{"formula": "WP", "sg": "I41md", "case": "(100) surface, 4.8 Å film", "xc": "r2SCAN", "density of states within about 0.2 eV of the Fermi level [states/eV per atom]": 0.454}
{"formula": "CoCdAs", "sg": "P4/nmm", "case": "(1 0 0) slab, film 4.0 angstroms in thickness", "xc": "PBEsol", "density of states within about 0.2 eV of the Fermi level [states/eV per atom]": 0.973, "spin polarisation near the Fermi level [%]": -45.80, "largest spin moment on one atom [μB]": 0.791}
{"formula": "TiAl", "sg": "P-6m2", "case": "(11-20) slab, film 7.2 angstroms in thickness", "xc": "r2SCAN", "density of states within about 0.2 eV of the Fermi level [states/eV per atom]": 0.744}
{"formula": "LiPd", "case": "(11-20) thin film, ~10 Å thick, outermost Li replaced by Cd", "xc": "PBEsol", "density of states within about 0.2 eV of the Fermi level [states/eV per atom]": 0.373}